formula, system, functional, remark, La effective coordination number, average length of bonds to La [Å], Hf effective coordination number, average length of bonds to Hf [Å], Zr effective coordination number, average length of bonds to Zr [Å]
La/Ta co-doped tetragonal Hf0.5Zr0.5O2 (P42/nmc) with 6.25% La and 6.25% Ta on the cation sites, "clamped to the polar phase's (001) plane at +2% biaxial strain, in its own lowest orientation, one quasi-random Hf14Zr14La2Ta2O64 cell", r²SCAN+rVV10, "the tetragonal cell is distorted, and is tetragonal only on average", 6.9, 2.379, 6.4, 2.118, 6.3, 2.129